Calculated properties

GePbSi2Sn4 (I-4) by HISS -> alloy formation enthalpy from the I-42d parent compounds Sn2GeSi and Sn2PbSi 15.66 meV/atom